Calculated properties

## PtIrBaS5O (space group P1, triclinic)
r2SCAN results
average distance from S to its 2 nearest neighbors: 2.347 Å